Within r2SCAN+rVV10, Y4Sb3S in Cmmm, #65 is found to have a real part of the dielectric function at 633 nm of 8.9 and an absorptive part ε2 of the complex permittivity for 633 nm light of 9.2. Ir3MgLa2As4 in P-4m2, #115 was studied in r2SCAN, where its principal component of the electric field gradient at the lanthanum site equals -1.67 ×10²¹ V/m², its electric field gradient asymmetry η at the lanthanum nucleus equals 0.90, its absolute value of the nuclear quadrupole coupling constant of lanthanum equals 8.34 MHz, its highest zero-field quadrupole resonance frequency of the La nuclei equals 1.63 MHz and its principal component of the electric field gradient at the magnesium site equals 0.00 ×10²¹ V/m². VCs2F6 in Cmcm, #63 was studied in r2SCAN+U, where its ratio of bulk to shear moduli (K/G) equals 2.16, its speed of longitudinal sound waves equals 3.17 km/s, its transverse sound velocity equals 1.70 km/s, its average speed of sound equals 1.89 km/s, its Debye characteristic temperature equals 214 K and its κL,min equals 0.53 W/(m·K). Within r2SCAN, Sc2ZnF8 in C2/m, #12 is found to have an elastic stiffness constant C11 of 247 GPa, an elastic stiffness constant C12 of 59.5 GPa, an elastic stiffness constant C13 of 94.3 GPa, an elastic stiffness constant C22 of 199 GPa, an elastic stiffness constant C23 of 36.7 GPa and an elastic stiffness constant C33 of 88.0 GPa. Within r2SCAN, Ga2Ba3N4 in C2/c, #15 is found to have a ΔE(VB1–VB2) of 0.00 eV. Within r2SCAN, AgCuPt in I4mm, #107 is found to have a density of states at the Fermi energy including spin-orbit interaction of 0.38 per eV per atom. ScCu4Ga2 in R-3m was studied in r2SCAN, where its unscreened Drude plasma frequency ħω_p equals 5.59 eV, its minimum unscreened plasma energy over polarizations equals 4.98 eV, its lowest plasmon energy ħω_pl equals 14.28 eV, its quasi-static Q_LSPR (−ε1/ε2) at 633 nm equals 1.4, its absorptance averaged over the solar spectrum in the opaque limit equals 29 % and its visible light transmittance of a 10 nm film equals 41 %. C21H16N2O in Cc, #9 was studied in HSE06, where its calculated Eg^dir equals 2.24 eV and its calculated E_gap with SO coupling equals 2.24 eV.